When Li2TlCl3 (Immm, no. 71) is calculated with GGA-PBEsol, the average volume per atom is 21.8 A^3/atom.

When ordered Al1.5Ga0.5SiO5 (Pnn2, no. 34) is calculated with HSE (remark: doubtful: it includes the strain energy of another functional's geometry), the E_mix (ref. Al2SiO5 and Ga2SiO5, both Pnnm) is 2.771 meV atom⁻¹.

When SrAg2GeS4 (I222, no. 23) is calculated with DFT-LDA, the average volume per atom is 20.9 A^3/atom.

We ran DFT-LDA on NiCo4Pd (P2/m, no. 10) and found that its mean density of states in a window of roughly ±0.2 eV centred on EF is 0.934 states/eV per atom, its spin polarization around the Fermi energy is -64.77 % and its highest spin moment of any atom is 1.661 μ_B.